Ba2Ca2OSe2F2 (I4/mmm) / DFT-r2SCAN / F 2p PDOS per atom integrated over occupied states 5.8 / fluorine 2p band centre (filled states only, valence band top at zero) -4.02 eV
Ba2PdAu2 (C2/m) / DFT-r2SCAN / Ba 5p PDOS per atom integrated over occupied states 6.0 / centroid of the occupied Ba 5p PDOS (EF = 0) -13.99 eV / Pd 4d PDOS per atom integrated over occupied states 9.7 / centroid of the occupied Pd 4d PDOS (EF = 0) -2.38 eV / Au 5d PDOS per atom integrated over occupied states 9.8 / centroid of the occupied Au 5d PDOS (EF = 0) -4.49 eV
NiIr2Cu (P4mm) / DFT-r2SCAN / Ni 3d PDOS per atom integrated over occupied states 8.8 / centroid of the occupied Ni 3d PDOS (EF = 0) -1.88 eV / Ir 5d PDOS per atom integrated over occupied states 7.9 / centroid of the occupied Ir 5d PDOS (EF = 0) -3.89 eV / Cu 3d PDOS per atom integrated over occupied states 9.7 / centroid of the occupied Cu 3d PDOS (EF = 0) -2.94 eV
Cu3Au12Al (P4/mmm) / DFT-r2SCAN / Cu 3d PDOS per atom integrated over occupied states 9.8 / centroid of the occupied Cu 3d PDOS (EF = 0) -2.29 eV / Au 5d PDOS per atom integrated over occupied states 9.7 / centroid of the occupied Au 5d PDOS (EF = 0) -4.77 eV / Al 3p PDOS per atom integrated over occupied states 2.5 / centroid of the occupied Al 3p PDOS (EF = 0) -4.69 eV
BaGaGeH (P3m1) / DFT-r2SCAN / Ge 4s PDOS per atom integrated over occupied states 1.4 / germanium 4s band centre (filled states only, valence band top at zero) -7.96 eV / Ge 4p PDOS per atom integrated over occupied states 3.4 / germanium 4p band centre (filled states only, valence band top at zero) -1.72 eV / H 1s PDOS per atom integrated over occupied states 1.2 / hydrogen 1s band centre (filled states only, valence band top at zero) -4.32 eV
Ca2Ni4SnSi (P-3m1) / DFT-r2SCAN / Ni 3d PDOS per atom integrated over occupied states 9.0 / centroid of the occupied Ni 3d PDOS (EF = 0) -1.80 eV / Sn 5s PDOS per atom integrated over occupied states 1.5 / centroid of the occupied Sn 5s PDOS (EF = 0) -8.42 eV / Sn 5p PDOS per atom integrated over occupied states 3.5 / centroid of the occupied Sn 5p PDOS (EF = 0) -3.37 eV
C18H34MnN4O14 (P-1) / r2SCAN+rVV10 / C 2p PDOS per atom integrated over occupied states 2.4 / carbon 2p band centre (filled states only, valence band top at zero) -6.65 eV / O 2p PDOS per atom integrated over occupied states 4.9 / oxygen 2p band centre (filled states only, valence band top at zero) -5.45 eV
HfNiGa (P-62m) / DFT-r2SCAN / Ga 4p PDOS per atom integrated over occupied states 2.5 / centroid of the occupied Ga 4p PDOS (EF = 0) -3.28 eV
C9H13Cl2NO2 (P2_1) / r2SCAN+rVV10 / C 2p PDOS per atom integrated over occupied states 2.7 / carbon 2p band centre (filled states only, valence band top at zero) -4.67 eV / H 1s PDOS per atom integrated over occupied states 0.7 / hydrogen 1s band centre (filled states only, valence band top at zero) -4.57 eV / O 2p PDOS per atom integrated over occupied states 4.6 / oxygen 2p band centre (filled states only, valence band top at zero) -3.17 eV
NbWTe4 (Cm) / r2SCAN+rVV10 / Te 5p PDOS per atom integrated over occupied states 4.1 / centroid of the occupied Te 5p PDOS (EF = 0) -3.03 eV
Fe4Pd15Bi (P4/mmm) / DFT-r2SCAN / Bi 6p PDOS per atom integrated over occupied states 3.0 / centroid of the occupied Bi 6p PDOS (EF = 0) -4.66 eV
Ba2PdGa3 (Fmmm) / DFT-r2SCAN / Ba 5p PDOS per atom integrated over occupied states 6.0 / centroid of the occupied Ba 5p PDOS (EF = 0) -13.76 eV / Pd 4d PDOS per atom integrated over occupied states 9.5 / centroid of the occupied Pd 4d PDOS (EF = 0) -2.84 eV / Ga 4s PDOS per atom integrated over occupied states 1.3 / centroid of the occupied Ga 4s PDOS (EF = 0) -6.18 eV
C5H6N4O (P21) / r2SCAN+rVV10 / N 2p PDOS per atom integrated over occupied states 3.5 / nitrogen 2p band centre (filled states only, valence band top at zero) -4.62 eV
ScSbSe (P4/nmm) / DFT-r2SCAN / Sc 3d PDOS per atom integrated over occupied states 1.8 / centroid of the occupied Sc 3d PDOS (EF = 0) -3.18 eV / Sb 5s PDOS per atom integrated over occupied states 1.7 / centroid of the occupied Sb 5s PDOS (EF = 0) -9.42 eV / Sb 5p PDOS per atom integrated over occupied states 3.3 / centroid of the occupied Sb 5p PDOS (EF = 0) -3.14 eV
NaAg2CuCl6 (P1) / r2SCAN+U / Ag 4d PDOS per atom integrated over occupied states 9.7 / silver 4d band centre (filled states only, valence band top at zero) -2.71 eV / Cu 3d PDOS per atom integrated over occupied states 9.4 / copper 3d band centre (filled states only, valence band top at zero) -3.97 eV / Cl 3p PDOS per atom integrated over occupied states 5.6 / chlorine 3p band centre (filled states only, valence band top at zero) -2.66 eV
BaZn2(PO4)2 (P21/c) / DFT-r2SCAN / Ba 5p PDOS per atom integrated over occupied states 6.0 / barium 5p band centre (filled states only, valence band top at zero) -10.26 eV / Zn 3d PDOS per atom integrated over occupied states 9.9 / zinc 3d band centre (filled states only, valence band top at zero) -3.76 eV / P 3p PDOS per atom integrated over occupied states 1.0 / phosphorus 3p band centre (filled states only, valence band top at zero) -4.87 eV
Y5AgGa2 (I4/mcm) / DFT-r2SCAN / Y 4d PDOS per atom integrated over occupied states 2.0 / centroid of the occupied Y 4d PDOS (EF = 0) -1.46 eV / Ag 4d PDOS per atom integrated over occupied states 9.7 / centroid of the occupied Ag 4d PDOS (EF = 0) -5.06 eV / Ga 4s PDOS per atom integrated over occupied states 1.1 / centroid of the occupied Ga 4s PDOS (EF = 0) -6.39 eV
double perovskite Sr2YIrO6 (Fm-3m) / DFT-r2SCAN / Y 4d PDOS per atom integrated over occupied states 1.4 / centroid of the occupied Y 4d PDOS (EF = 0) -4.17 eV / Ir 5d PDOS per atom integrated over occupied states 6.3 / centroid of the occupied Ir 5d PDOS (EF = 0) -4.82 eV / O 2p PDOS per atom integrated over occupied states 5.0 / centroid of the occupied O 2p PDOS (EF = 0) -3.74 eV
TiMnIr2 (P4/mmm) / DFT-r2SCAN / Ti 3d PDOS per atom integrated over occupied states 2.8 / centroid of the occupied Ti 3d PDOS (EF = 0) -3.01 eV / Mn 3d PDOS per atom integrated over occupied states 5.5 / centroid of the occupied Mn 3d PDOS (EF = 0) -3.10 eV / Ir 5d PDOS per atom integrated over occupied states 8.0 / centroid of the occupied Ir 5d PDOS (EF = 0) -3.34 eV
Ce8MnS17 (C2/m) / DFT-r2SCAN / Ce 5d PDOS per atom integrated over occupied states 2.0 / Ce 4f PDOS per atom integrated over occupied states 1.0 / centroid of the occupied Ce 4f PDOS (EF = 0) -1.48 eV / Mn 3d PDOS per atom integrated over occupied states 5.2 / centroid of the occupied Mn 3d PDOS (EF = 0) -3.53 eV / S 3p PDOS per atom integrated over occupied states 4.5
C12H11N3OS (P-1) / r2SCAN+rVV10 / N 2p PDOS per atom integrated over occupied states 3.4 / nitrogen 2p band centre (filled states only, valence band top at zero) -4.83 eV / S 3p PDOS per atom integrated over occupied states 3.7 / sulfur 3p band centre (filled states only, valence band top at zero) -3.54 eV
SrRh6Sb3As (P-6m2) / DFT-r2SCAN / Rh 4d PDOS per atom integrated over occupied states 8.4 / centroid of the occupied Rh 4d PDOS (EF = 0) -2.69 eV / Sb 5s PDOS per atom integrated over occupied states 1.5 / centroid of the occupied Sb 5s PDOS (EF = 0) -10.49 eV / Sb 5p PDOS per atom integrated over occupied states 3.4 / centroid of the occupied Sb 5p PDOS (EF = 0) -4.29 eV
C15H12Cl2O2 (P-1) / r2SCAN+rVV10 / C 2p PDOS per atom integrated over occupied states 2.7 / carbon 2p band centre (filled states only, valence band top at zero) -4.68 eV / H 1s PDOS per atom integrated over occupied states 0.7 / hydrogen 1s band centre (filled states only, valence band top at zero) -5.60 eV / O 2p PDOS per atom integrated over occupied states 4.6 / oxygen 2p band centre (filled states only, valence band top at zero) -4.67 eV
K2AgMnBr6 (P2_1/c) / r2SCAN+U+rVV10 / Br 4p PDOS per atom integrated over occupied states 5.6 / centroid of the occupied Br 4p PDOS (EF = 0) -2.09 eV